formula	symmetry	functional	calculated density [g/cm3]	average nearest-neighbour interatomic distance [Å]	a [Å]	c lattice constant [Å]	average distance from the Hg site to its 8 nearest neighbors [Å]
Y₃Hg₂Ga	#123	r2SCAN meta-GGA	8.313	3.154	3.642	11.11	3.200